First-principles data

WSiC2 (space group R3m), (11-20) surface, 6.2 Å film by GGA-PBEsol -> surface formation energy 2.20 J/m²
ordered Cd0.8Zn0.2Te (space group #82), (100) slab, 10.1-Å-thick slab by PET-OMAD-S (machine-learned potential) -> surface formation energy 0.49 J/m²
ordered Nb0.5Ta1.5C (space group #12) by PET-OMAD-S (machine-learned potential) -> E_f -0.63 eV per atom
LiZr3 (space group #139), tungsten at the lithium position, 1/8 substitution by HSE -> substitution energy E_sub 0.06 eV
Mo2Ru3Co2 (space group P3m1) by HSE12 -> density of states N(E) averaged over approximately EF ± 0.4 eV 0.514 states/eV per atom, spin polarisation near the Fermi level -1.17 %, largest local magnetic moment (spin contribution) 2.369 Bohr magnetons
Ni6TiGe4 (space group P-6m2) by HSE -> E_f -0.39 eV per atom
Co2Mg3Y2 (space group #65), (100) slab, 3.7-Å-thick slab by HISS -> density of states N(E) averaged over approximately EF ± 0.2 eV 0.517 states/eV per atom, spin polarisation near the Fermi level -11.57 %, largest local magnetic moment (spin contribution) 1.763 Bohr magnetons
Bi2Se3 (bismuth selenide) (space group #11), (100) slab, 14.4-Å-thick slab by optB86b-vdW (remark: doubtful: it includes the strain energy of another functional's geometry) -> surface formation energy 0.25 J/m²
Ti2TaIr (space group P4/mmm), (110) surface, 4.4 Å film by r²SCAN -> density of states N(E) averaged over approximately EF ± 0.2 eV 0.883 states/eV per atom
HgSnS (space group P21/m), (010) surface, 6.0 Å film by GGA-PBEsol (remark: doubtful) -> E_vac − E_CBM 4.05 eV
Pt2RhZn3 (space group #123) by r²SCAN -> unit-cell parameter a 3.030 Å, lattice parameter c 9.008 Å, calculated density 13.84 g/cc, avg. NN distance rNN 2.600 Å, shortest interatomic contact 2.574 Å
Br6CaCsSb (space group #149), (11-20) slab, 11.0-Å-thick slab by HSE -> E_vac − E_CBM 3.54 eV
Au2Se4SiSr (space group #23), antimony at the selenium position, Sb doping level: 25% by AM05 -> theoretical occupied-unoccupied gap 0.000 eV
Al5LaY4 (space group #123) by v2-sregTM -> density of states N(E) averaged over approximately EF ± 0.4 eV 0.453 states/eV per atom
BaY3Ru, (001) film, about 13 Å thick (on the ordered crystal's own axes), with Ca for the outermost Ba by GGA-PBEsol -> theoretical band gap 0.00 eV
Ni2Sn3, (0001)-cut slab, roughly 11 Å in thickness, outermost Ni sites occupied by Pd by GGA-PBEsol -> avg. NN distance rNN 2.537 Å, thickness t measured between outermost atomic centres 10.62 Å, nearest-neighbour distance from a substitution site to the rest of the slab 2.532 Å